Computed values

At the r²SCAN molecular dynamics level, one impact of a neutral 14.3 eV Xe atom on bare Pt(111) slab (approach at 45° from perpendicular, extrapolated incoming path passing two first-layer Pt atoms at 1.34 and 1.03 Å, target temperature 0 K, depth increasing inward from the highest host atom) (remark: one trajectory, not a mean) shows an E_kin,slab(t = 296.4 fs) of 2.19 eV.
At the r²SCAN molecular dynamics level, one impact of a neutral 25 eV Ar atom on Si(100)-(2×1) with Br-saturated dimers (1 Br on each dimer Si) (incident along the normal, aimed at a point 0.1 Å from the highest atom, which is Br, on a line that passes 0.10 Å from Br 2.1 Å above the top and 0.70 Å from Si at the top, slab at 0 K, depths below the host's highest atom, negative above it) (remark: one trajectory, not a mean) shows an E_kin,slab(t = 1.2 fs) of 0.00 eV, an E_kin,slab(t = 7.1 fs) of 0.00 eV, an E_kin,slab(t = 13 fs) of 0.00 eV, an E_kin,slab(t = 19.2 fs) of 0.16 eV, an E_kin,slab(t = 26.8 fs) of 5.68 eV and an E_kin,slab(t = 33.9 fs) of 15.94 eV.